Computed values

SiHOC(CH3)(CHC(CH3)(O))(a) → SiOC(CH3)(CHC(CH3)(O))(a) + H(a) on rhodium(211) was studied in harmonic transition-state theory on rev-vdW-DF2 (remark: this method missed its lab check on barriers), where its common logarithm of the rate constant of the back reaction in s⁻¹ per site, at 300 °C and unit coverages equals 4.4.

Within harmonic transition-state theory on optB88-vdW//rev-vdW-DF2, the reaction SiBrI* → SiBr* + I* on Si/Ti-terminated C54-TiSi2(131) (axes a < b < c) (remark: the same calculation in rev-vdW-DF2 missed its lab check on barriers; a lower path, on which other bonds change too, may exist; the barrier may be far too high, as the path may not begin at the reactant's lowest pose; the path may not begin at the reactant's pose) is found to have a common logarithm of the rate constant of the back reaction in s⁻¹ per site, at 300 °C and unit coverages of 5.8.

Within harmonic transition-state theory on RPBE//rev-vdW-DF2, the elementary step *RhF6 + *SiI3 → *RhF5 + *SiFI3 on the Si-terminated RhSi(011) surface (MnP structure, b < a < c) (remark: only an estimate, as no saddle converged; a reactant or product has no intact minimum; further bonds break past the saddle) is found to have a common logarithm of the rate constant of the back reaction in s⁻¹ per site, at 300 °C and unit coverages of -3.7.

Within harmonic transition-state theory on r²SCAN+rVV10//rev-vdW-DF2, CCN* → C2* + N* on the Si-terminated tetragonal MoSi2(112) surface (remark: the same calculation in rev-vdW-DF2 missed its lab check on barriers; the surface itself rearranges; a much lower path may exist) is found to have a common logarithm of the rate constant of the back reaction in s⁻¹ per site, at 300 °C and unit coverages of 0.7.

the conversion of surface-bound MoO2I2 and Si(CH3)3 into surface-bound MoO2I and SiI(CH3)3 on Mo(110) was studied in harmonic transition-state theory on RPBE//rev-vdW-DF2 (remark: a bond is so stretched that an adsorbate may be little more than its pieces), where its common logarithm of the rate constant of the back reaction in s⁻¹ per site, at 300 °C and unit coverages equals 3.2.

the reaction H2O* + O* → 2 OH* on Ni(111) was studied in harmonic transition-state theory on RPBE//rev-vdW-DF2, where its common logarithm of the rate constant of the back reaction in s⁻¹ per site, at 300 °C and unit coverages equals 9.6.

the reaction SiH2Cl2* → SiHCl2* + H* on Si-terminated IrSi(011) (axes b < a < c) was studied in harmonic transition-state theory on RPBE//rev-vdW-DF2, where its common logarithm of the rate constant of the back reaction in s⁻¹ per site, at 300 °C and unit coverages equals 0.0 and its log10 of the reactive uptake coefficient per gas-surface collision at T = 300 °C equals -7.2.

the reaction Nb(N(CH3)2)5* → Nb(CH3NCH2)(N(CH3)2)4* + H* on Si-terminated NbSi2(10-12) was studied in harmonic transition-state theory on RPBE//rev-vdW-DF2, where its common logarithm of the rate constant of the back reaction in s⁻¹ per site, at 300 °C and unit coverages equals 13.1 and its log10 of the reactive uptake coefficient per gas-surface collision at T = 300 °C equals -16.5.

Mo(CO)2* → Mo(CO)* + CO* on the Mo/N-terminated β-Mo2N(001) surface was studied in harmonic transition-state theory on RPBE//rev-vdW-DF2 (remark: the saddle has no imaginary mode on a rigid slab), where its common logarithm of the rate constant of the back reaction in s⁻¹ per site, at 300 °C and unit coverages equals 9.5.

the reaction IrCl3* + Si(CH3)3* → IrCl2* + SiCl(CH3)3* on Ir(111) was studied in harmonic transition-state theory on rev-vdW-DF2 (remark: this method missed its lab check on barriers; a bond is so stretched that an adsorbate may be little more than its pieces), where its common logarithm of the rate constant of the back reaction in s⁻¹ per site, at 300 °C and unit coverages equals 2.3.

Within harmonic transition-state theory on optB88-vdW//rev-vdW-DF2, the decomposition of chemisorbed or physisorbed AlHI2 to surface-bound AlHI and I on Al/Co-terminated CoAl(110) (remark: the same calculation in rev-vdW-DF2 missed its lab check on barriers; the barrier may be too low, as DFT didn't follow the whole path) is found to have a common logarithm of the rate constant of the back reaction in s⁻¹ per site, at 300 °C and unit coverages of 6.9 and a log10 of the reactive uptake coefficient per gas-surface collision at T = 300 °C of 0.0.

Within harmonic transition-state theory on rev-vdW-DF2, the reaction WO2Cl2* + AlH3* → AlH3Cl* + WO2Cl* on W(110) (remark: this method missed its lab check on barriers) is found to have a common logarithm of the rate constant of the back reaction in s⁻¹ per site, at 300 °C and unit coverages of -2.7.

the reaction AlH2(Cp)* → AlH2* + (Cp)* on Al-terminated γ-TiAl(110) was studied in harmonic transition-state theory on r²SCAN+rVV10//rev-vdW-DF2 (remark: the same calculation in rev-vdW-DF2 missed its lab check on barriers; the slab's lower magnetic state isn't used), where its common logarithm of the rate constant of the back reaction in s⁻¹ per site, at 300 °C and unit coverages equals 10.0 and its log10 of the reactive uptake coefficient per gas-surface collision at T = 300 °C equals 0.0.

Within harmonic transition-state theory on RPBE//rev-vdW-DF2, the reaction Al(MeCp)I* → Al(MeCp)* + I* on Al/Sc-terminated Al3Sc(111) is found to have a common logarithm of the rate constant of the back reaction in s⁻¹ per site, at 300 °C and unit coverages of 8.5.

SiF3N(CH3)2* dissociation into N(CH3)2* and SiF3* on the Co/Si-terminated CoSi(100) surface was studied in harmonic transition-state theory on optB88-vdW//rev-vdW-DF2 (remark: the same calculation in rev-vdW-DF2 missed its lab check on barriers; a lower minimum than the products' lies just after the saddle; the saddle is mainly another motion than the bond's breaking), where its common logarithm of the rate constant of the back reaction in s⁻¹ per site, at 300 °C and unit coverages equals 1.2.

Within harmonic transition-state theory on rev-vdW-DF2, the reaction Co(iPr-dad)2* → Co(CH3CH(CH3)NCHCNCH(CH3)CH3)(iPr-dad)* + H* on Si-terminated CoSi2(111) (iPr-dad: 1,4-diisopropyl-1,4-diazabutadiene) (remark: this method missed its lab check on barriers; close to its periodic image, so may depend on the cell's size) is found to have a common logarithm of the rate constant of the back reaction in s⁻¹ per site, at 300 °C and unit coverages of -15.2.

the reaction TaH3Cp2* + H* → TaH3(Cp)* + CpH* on Si-terminated TaSi2(10-12) was studied in harmonic transition-state theory on RPBE//rev-vdW-DF2 (remark: the surface itself rearranges; a lower path, on which other bonds change too, may exist; only an estimate, as no saddle converged; further bonds break past the saddle), where its common logarithm of the rate constant of the back reaction in s⁻¹ per site, at 300 °C and unit coverages equals -9.5.

the elementary step SiH2Cl2* + * → SiH2Cl* + Cl* on Co(0001) was studied in harmonic transition-state theory on r²SCAN+rVV10//rev-vdW-DF2 (remark: the same calculation in rev-vdW-DF2 missed its lab check on barriers; it probably has a faster way to split; only an estimate, as no saddle converged; a reactant or product has no intact minimum), where its common logarithm of the rate constant of the back reaction in s⁻¹ per site, at 300 °C and unit coverages equals -7.7.

the reaction Al(CH3)3* + CuCl* → Al(CH3)3Cl* + Cu* on Cu(111) was studied in harmonic transition-state theory on rev-vdW-DF2 (remark: this method missed its lab check on barriers; the path may rise further; a lower minimum than the products' lies just after the saddle; only an estimate, as no saddle converged), where its common logarithm of the rate constant of the back reaction in s⁻¹ per site, at 300 °C and unit coverages equals 13.1.

Within harmonic transition-state theory on r²SCAN+rVV10//rev-vdW-DF2, the Langmuir–Hinshelwood step N2H4* + O* → NH2NH* + OH* on the (0001) surface of Ru precovered with 5.9 O per nm² (1.02 nm² cell) (remark: the same calculation in rev-vdW-DF2 missed its lab check on clean surfaces' barriers) is found to have a common logarithm of the rate constant of the back reaction in s⁻¹ per site, at 300 °C and unit coverages of 8.7.

Within harmonic transition-state theory on r²SCAN+rVV10//rev-vdW-DF2, the decomposition of chemisorbed or physisorbed SiF2N(CH3)2 to surface-bound SiFN(CH3)2 and F on Ni/Si-terminated NiSi(111) (remark: the same calculation in rev-vdW-DF2 missed its lab check on barriers; the surface itself rearranges; no saddle, as the path falls straight to the products) is found to have a common logarithm of the rate constant of the back reaction in s⁻¹ per site, at 300 °C and unit coverages of 3.0.

the reaction Hf(N(CH3)2)2N* → Hf(N(CH3)2)N* + N(CH3)2* on Hf/N-terminated HfN(100) was studied in harmonic transition-state theory on RPBE//rev-vdW-DF2 (remark: the program warned about an electronic state; the saddle has no imaginary mode on a rigid slab), where its common logarithm of the rate constant of the back reaction in s⁻¹ per site, at 300 °C and unit coverages equals 4.8.

Within harmonic transition-state theory on rev-vdW-DF2, the reaction Cu(CH3CH(CH2)CH3)* → Cu* + CH3CH(CH2)CH3* on Al-terminated θ-CuAl2(001) (remark: this method missed its lab check on barriers; the surface itself rearranges) is found to have a common logarithm of the rate constant of the back reaction in s⁻¹ per site, at 300 °C and unit coverages of 8.2.

Within harmonic transition-state theory on rev-vdW-DF2, the step RuCl2(CO)3* + Al* → RuCl(CO)3* + AlCl* on RuAl(100) with Al termination (remark: this method missed its lab check on barriers) is found to have a common logarithm of the rate constant of the back reaction in s⁻¹ per site, at 300 °C and unit coverages of 7.5.

SiIOH* → SiOH* + I* on the Si-terminated tetragonal WSi2(112) surface was studied in harmonic transition-state theory on optB88-vdW//rev-vdW-DF2 (remark: the same calculation in rev-vdW-DF2 missed its lab check on barriers; a lower minimum than the products' lies just after the saddle), where its common logarithm of the rate constant of the back reaction in s⁻¹ per site, at 300 °C and unit coverages equals 10.1.

Within harmonic transition-state theory on r²SCAN+rVV10//rev-vdW-DF2, the elementary step *CHCHC → *CHCC + *H over Sc/Si-terminated ScSi(010) (lattice parameters ordered c < a < b) (remark: the same calculation in rev-vdW-DF2 missed its lab check on barriers; the program warned about an electronic state) is found to have a common logarithm of the rate constant of the back reaction in s⁻¹ per site, at 300 °C and unit coverages of 1.4.

the surface reaction SiCl2I2(a) → SiCl2I(a) + I(a) on the Si termination of TiSi(210) (unit cell axes b < c < a) was studied in harmonic transition-state theory on rev-vdW-DF2 (remark: this method missed its lab check on barriers; the barrier may be too low, as DFT didn't follow the whole path; it probably has a faster way to split), where its common logarithm of the rate constant of the back reaction in s⁻¹ per site, at 300 °C and unit coverages equals 4.6 and its log10 of the reactive uptake coefficient per gas-surface collision at T = 300 °C equals 0.0.

O* + HCl* → OH* + Cl* on PtSi(011) (Si termination, cell axes b < a < c) was studied in harmonic transition-state theory on optB88-vdW//rev-vdW-DF2 (remark: the same calculation in rev-vdW-DF2 missed its lab check on barriers; no saddle, as the path falls straight to the products), where its common logarithm of the rate constant of the back reaction in s⁻¹ per site, at 300 °C and unit coverages equals -5.4.

Within harmonic transition-state theory on r²SCAN+rVV10//rev-vdW-DF2, the reaction Si2H6* + I* → SiH3SiH2* + HI* on Si-terminated ZrSi2(021) (axes c < a < b) (remark: the same calculation in rev-vdW-DF2 missed its lab check on barriers; the path may rise further; only an estimate, as no saddle converged) is found to have a common logarithm of the rate constant of the back reaction in s⁻¹ per site, at 300 °C and unit coverages of 8.1.

CH3C* dissociation into CH3* and C* on the Al-terminated Al3Ti(110) surface was studied in harmonic transition-state theory on optB88-vdW//rev-vdW-DF2 (remark: the same calculation in rev-vdW-DF2 missed its lab check on barriers; a lower minimum than the products' lies just after the saddle), where its common logarithm of the rate constant of the back reaction in s⁻¹ per site, at 300 °C and unit coverages equals 2.3.

the reaction Al(CH3CH(CH2)CH3)3Cl* + Ir(CO)3* → Al(CH3CH(CH2)CH3)2Cl* + Ir(CH3CH(CH2)CH3)(CO)3* on Al/Ir-terminated IrAl(110) was studied in harmonic transition-state theory on r²SCAN+rVV10//rev-vdW-DF2 (remark: the same calculation in rev-vdW-DF2 missed its lab check on barriers; an adsorbate has partly split; the barrier may be far too high, as the path may not begin at the reactant's lowest pose; the path may not begin at the reactant's pose), where its common logarithm of the rate constant of the back reaction in s⁻¹ per site, at 300 °C and unit coverages equals -14.9.

Within harmonic transition-state theory on r²SCAN+rVV10//rev-vdW-DF2, H2O* + Cl* → HCl* + OH* on Si-terminated NiSi2(111) (remark: the same calculation in rev-vdW-DF2 missed its lab check on barriers) is found to have a common logarithm of the rate constant of the back reaction in s⁻¹ per site, at 300 °C and unit coverages of 11.3.